NiSi (space group Pnma), randomly placed Ni vacancies, 6.2 per 100 lattice sites, or 12% of the Ni sites / DFT-PBEsol (remark: a cell changed shape, which a film might not allow) / typical Ni–Ni nearest-neighbor distance 2.62 angstrom / typical d_NN(Ni→Si) 2.26 angstrom / typical Si–Si nearest-neighbor distance 2.60 angstrom